Simulation summary

Task: estimate the ωB97M-V/SMD//B3LYP-D4 result for the aqueous cleavage of the Si-Cl bond of SiH3-Cl by F⁻ (3 further explicit waters, etchant at 1 mol/L, associative path) (remark: this method missed its lab check; no saddle was found, so a constrained structure stands in for it).
Answer: Gibbs energy of the second transition state relative to the separated reactants (Si-Cl breaks, 25 °C) -14.3 kJ/mol

Q: What does LC-ωPBE-D3(BJ)/SMD//B3LYP-D4 give for aqueous-phase Si–Cl cleavage through HF attack on a SiH(SiH3)2–Cl cluster representing silicon after halogen etching (3 extra explicit H2O, [etchant] = 1 M, associative pathway) (remark: this method missed its lab check; in ωB97M-V/SMD it lies below a neighboring minimum, so is no barrier from that side)?
A: The Gibbs energy of the second transition state relative to the separated reactants (Si-Cl breaks and H transfer, 25 °C) is 4.5 kJ/mol.

Task: estimate the ωB97M-V/C-PCM//B3LYP-D4 result for Si–Si scission by aqueous NH4⁺/HF2⁻ in Si(SiH3)F2-SiH3 (Si cluster model) (with 3 extra water molecules treated explicitly, 1 mol L⁻¹ preassembled etchant, via an associative pathway) (remark: this method missed its lab check; no saddle was found, so a constrained structure stands in for it).
Answer: Gibbs energy of the second transition state relative to the separated reactants (Si-Si breaks, 25 °C) 70.4 kJ/mol and Gibbs energy of the third transition state relative to the separated reactants (Si-F forms and H transfer, 25 °C) 69.3 kJ/mol

Q: What does ωB97M-V/SMD//B3LYP-D4 give for Sc-N bond breaking by HF(aq) plus H3O⁺(aq) in ScN modeled as a Sc(OH)2(H2O)-NHSc(OH)2(H2O) cluster (3 more waters included explicitly, 1 mol dm⁻³ etchant with its components already associated, metal first takes up the new ligand) (remark: this method missed its lab check; no saddle was found, so a constrained structure stands in for it; includes the metal's uptake of water; the metal may hold too few waters; forms with a further bridge, which can be much lower, were left out)?
A: The Gibbs energy of the second transition state relative to the separated reactants (Sc-N breaks, 25 °C) is -118.7 kJ/mol.

Task: estimate the ωB97M-V/SMD//B3LYP-D4 result for B–O bond scission by HF(aq) in the B(OH)2-OSi(OH)3 cluster model of borosilicate glass (3 extra explicit H2O, [etchant] = 1 M, associative pathway) (remark: this method missed its lab check; in ωB97M-V/SMD it lies below a neighboring minimum, so is no barrier from that side).
Answer: Gibbs energy of the second transition state relative to the separated reactants (H transfer, 25 °C) 28.9 kJ/mol

Task: estimate the LC-ωPBE-D3(BJ)/SMD//B3LYP-D4 result for hydrolytic cleavage of the silicon–oxygen bond of the SiO2 model compound Si(OH)3-OSi(OH)3 by H3O⁺ in aqueous acid (4 extra explicit H2O, [etchant] = 1 M, associative pathway) (remark: this method missed its lab check; in ωB97M-V/SMD it lies below a neighboring minimum, so is no barrier from that side; probably too high, as the hydronium must stay beside the bond).
Answer: Gibbs energy of the second transition state relative to the separated reactants (H transfer, 25 °C) 71.5 kJ/mol

Q: What does r2SCAN-D4/SMD//B3LYP-D4 give for the Hf(OH)3-NHHf(OH)3 + HF reaction in water (Hf–N cleavage, cluster model of an oxidized Hf nitride surface) (microsolvated by 3 extra waters, 1 mol/L etchant, metal binds the entering ligand first) (remark: this method missed its lab check; no saddle was found, so a constrained structure stands in for it; includes the metal's uptake of water; the metal may hold too few waters; forms with a further bridge, which can be much lower, were left out)?
A: The Gibbs energy of the second transition state relative to the separated reactants (Hf-N breaks, 25 °C) is -141.1 kJ/mol.

Q: What does PBE0-D3(BJ)/SMD//B3LYP-D4 give for H3PO4-assisted water attack on SiF3–OB(OH)2 with Si–O bond rupture in the aqueous phase (molecular model of borosilicate glass) (3 extra explicit H2O, [etchant] = 1 M, associative pathway) (remark: this method missed its lab check; in ωB97M-V/SMD it lies below a neighboring minimum, so is no barrier from that side)?
A: The Gibbs energy of the second transition state relative to the separated reactants (H transfer, 25 °C) is 14.7 kJ/mol and the Gibbs energy of the third transition state relative to the separated reactants (H transfer, 25 °C) is 32.0 kJ/mol.

Q: What does LC-ωPBE-D3(BJ)/SMD//B3LYP-D4 give for the aqueous cleavage of the Y-O bond of Y(OH)F(H2O)-OY(OH)2(H2O) (a cluster model of Y2O3) by HF (3 further explicit waters, etchant at 1 mol/L, a path on which the metal first binds the new group) (remark: this method missed its lab check; in ωB97M-V/SMD it lies below a neighboring minimum, so is no barrier from that side; includes the metal's uptake of water; the metal may hold too few waters; forms with a further bridge, which can be much lower, were left out)?
A: The Gibbs energy of the second transition state relative to the separated reactants (2 H transfers, 25 °C) is -84.3 kJ/mol.

Task: estimate the LC-ωPBE-D3(BJ)/SMD//B3LYP-D4 result for the aqueous cleavage of the Si-Si bond of Si(OSiH3)(SiH3)2-SiH3 (a cluster model of silicon under its native oxide) by F⁻ (3 extra explicit H2O, [etchant] = 1 M, associative pathway) (remark: this method missed its lab check; no saddle was found, so a constrained structure stands in for it).
Answer: Gibbs energy of the second transition state relative to the separated reactants (Si-Si breaks, 25 °C) 91.4 kJ/mol

Q: What does PBE0-D3(BJ)/SMD//B3LYP-D4 give for Mo–O bond cleavage in MoO2(OH)-OMoO2OH (a cluster model of MoO3) by NH3 in aqueous solution (microsolvated by 3 extra waters, 1 mol/L etchant, metal binds the entering ligand first) (remark: this method missed its lab check; the vibrations don't confirm a saddle; includes the metal's uptake of water; the metal may hold too few waters; forms with a further bridge, which can be much lower, were left out)?
A: The Gibbs energy of the second transition state relative to the separated reactants (Mo-O breaks, 25 °C) is 6.8 kJ/mol.

Task: estimate the LC-ωPBE-D3(BJ)/SMD//B3LYP-D4 result for the aqueous oxidation of the Si-Si bond of SiH2(OH)-Si(SiH3)3 (a cluster model of silicon) by H2O2 (3 further explicit waters, etchant at 1 mol/L, multistep oxidation) (remark: this method missed its lab check; in ωB97M-V/SMD it lies below a neighboring minimum, so is no barrier from that side).
Answer: Gibbs energy of the second transition state relative to the separated reactants (2 H transfers, 25 °C) 69.6 kJ/mol

Q: What does ωB97M-V/C-PCM//B3LYP-D4 give for the hydrolytic scission of the Si–N linkage of SiF3-N(SiH3)2, a molecular model of silicon nitride, facilitated by 1,2-diaminoethane in aqueous medium (3 extra explicit H2O, [etchant] = 1 M, associative pathway) (remark: this method missed its lab check; in ωB97M-V/SMD it lies below a neighboring minimum, so is no barrier from that side)?
A: The Gibbs energy of the second transition state relative to the separated reactants (2 H transfers, 25 °C) is 1.2 kJ/mol.

Task: estimate the ωB97M-V/C-PCM//B3LYP-D4 result for the aqueous cleavage of the Ga-O bond of Ga(OH)2(H2O)-OSi(OH)3 (a cluster model of a silicate of Ga) by HCl (3 further explicit waters, etchant at 1 mol/L, its parts already together, a path on which the metal first binds the new group) (remark: this method missed its lab check; in ωB97M-V/SMD it lies below a neighboring minimum, so is no barrier from that side; includes the metal's uptake of water; the metal may hold too few waters; forms with a further bridge, which can be much lower, were left out).
Answer: Gibbs energy of the second transition state relative to the separated reactants (H transfer, 25 °C) -32.2 kJ/mol

Task: estimate the ωB97M-V/SMD//B3LYP-D4 result for Si-O scission by HF with H3PO4 (aqueous, SiO2 modeled as the cluster Si(OH)3-OSi(OH)3) (with 3 extra water molecules treated explicitly, 1 mol L⁻¹ preassembled etchant, via an associative pathway) (remark: this method missed its lab check; in ωB97M-V/SMD it lies below a neighboring minimum, so is no barrier from that side).
Answer: Gibbs energy of the second transition state relative to the separated reactants (H transfer, 25 °C) 33.4 kJ/mol

Task: estimate the ωB97M-V/C-PCM//B3LYP-D4 result for Ga-As bond breaking by H2O in the water-solvated Ga(OH)2(H2O)-AsH2 cluster model of GaAs (microsolvated by 4 additional waters, hydrolysis in pure water) (remark: this method missed its lab check; in ωB97M-V/SMD it lies below a neighboring minimum, so is no barrier from that side; includes the metal's uptake of water; the metal may hold too few waters).
Answer: Gibbs energy of the second transition state relative to the separated reactants (Ga-As breaks, 25 °C) 28.5 kJ/mol

Q: What does DLPNO-CCSD(T)/CBS//B3LYP-D4 plus ωB97M-V/SMD solvation give for the reaction of Si(OH)2F-OH with HF in water that breaks the Si-O bond (3 extra explicit H2O, [etchant] = 1 M, associative pathway) (remark: this method missed its lab check; in ωB97M-V/SMD it lies below a neighboring minimum, so is no barrier from that side)?
A: The Gibbs energy of the second transition state relative to the separated reactants (H transfer, 25 °C) is 25.2 kJ/mol.

Task: estimate the r2SCAN-D4/SMD//B3LYP-D4 result for Ge-Si bond breaking by H2O in the water-solvated Ge(OH)2F-SiH3 cluster model of SiGe (neat H₂O, associative path, 3 added explicit H₂O) (remark: this method missed its lab check; in ωB97M-V/SMD it lies below a neighboring minimum, so is no barrier from that side).
Answer: Gibbs energy of the second transition state relative to the separated reactants (Ge-Si breaks, 25 °C) 165.3 kJ/mol

Q: What does r2SCAN-D4/SMD//B3LYP-D4 give for the wet-etch step in which aqueous OH⁻ breaks the SiF-Si bond at a Si(111)-like corner of the H-capped Si10 cage (3 extra explicit H2O, [etchant] = 1 M, associative pathway) (remark: this method missed its lab check; no saddle was found, so a constrained structure stands in for it)?
A: The Gibbs energy of the second transition state relative to the separated reactants (Si-Si breaks, 25 °C) is 8.5 kJ/mol.

Q: What does ωB97M-V/C-PCM//B3LYP-D4 give for Ga–As bond scission in aqueous Ga(OH)2(H2O)-AsH2, a molecular model of GaAs, by H2O with the aid of NH3 (hydrolysis reaction, 3 additional explicit waters, etchant concentration 1 mol/L) (remark: this method missed its lab check; in ωB97M-V/SMD it lies below a neighboring minimum, so is no barrier from that side; includes the metal's uptake of water; the metal may hold too few waters)?
A: The Gibbs energy of the second transition state relative to the separated reactants (Ga-As breaks, 25 °C) is 36.8 kJ/mol.

Q: What does ωB97M-V/SMD//B3LYP-D4 give for aqueous-phase scission of the silicon–nitrogen bond in Si(NH2)3-NHCH3 (a molecular model for SiCN) by the F⁻ ion (3 extra explicit H2O, [etchant] = 1 M, associative pathway) (remark: this method missed its lab check; in ωB97M-V/SMD it lies below a neighboring minimum, so is no barrier from that side)?
A: The Gibbs energy of the second transition state relative to the separated reactants (H transfer, 25 °C) is 53.2 kJ/mol.

Task: estimate the ωB97M-V/SMD//B3LYP-D4 result for F⁻-induced Si–N bond scission in Si(NHSiH3)2(NH2)-NH2 (a cluster representing silicon nitride) in water (3 extra explicit H2O, [etchant] = 1 M, associative pathway) (remark: this method missed its lab check; in ωB97M-V/SMD it lies below a neighboring minimum, so is no barrier from that side).
Answer: Gibbs energy of the second transition state relative to the separated reactants (H transfer, 25 °C) 43.0 kJ/mol

Q: What does PBE0-D3(BJ)/SMD//B3LYP-D4 give for the aqueous cleavage of the Si-As bond of SiH2(OH)-AsH2 (a cluster model of arsenic-doped silicon) by OH⁻ (3 extra explicit H2O, [etchant] = 1 M, associative pathway) (remark: this method missed its lab check; in ωB97M-V/SMD it lies below a neighboring minimum, so is no barrier from that side)?
A: The Gibbs energy of the second transition state relative to the separated reactants (Si-As breaks, 25 °C) is 4.9 kJ/mol.

Task: estimate the LC-ωPBE-D3(BJ)/SMD//B3LYP-D4 result for the Si–N bond-breaking reaction between HF and Si(NH2)2(OH)-NHSiH3 (silicon nitride in the cluster approximation) under aqueous conditions (3 extra explicit H2O, [etchant] = 1 M, associative pathway) (remark: this method missed its lab check; in ωB97M-V/SMD it lies below a neighboring minimum, so is no barrier from that side).
Answer: Gibbs energy of the second transition state relative to the separated reactants (H transfer, 25 °C) -11.4 kJ/mol, Gibbs energy of the fifth transition state relative to the separated reactants (H transfer, 25 °C) -28.3 kJ/mol and Gibbs energy of the seventh transition state relative to the separated reactants (Si-N breaks, 25 °C) -14.7 kJ/mol

Task: estimate the ωB97M-V/SMD//B3LYP-D4 result for Ge–O bond scission by HCl in water for GeH2(GeH3)–OH (a cluster model of Ge) (with 3 extra water molecules treated explicitly, 1 mol L⁻¹ preassembled etchant, via an associative pathway) (remark: this method missed its lab check; no saddle was found, so a constrained structure stands in for it; in ωB97M-V/SMD it lies below a neighboring minimum, so is no barrier from that side).
Answer: Gibbs energy of the second transition state relative to the separated reactants (Ge-O breaks, 25 °C) -8.0 kJ/mol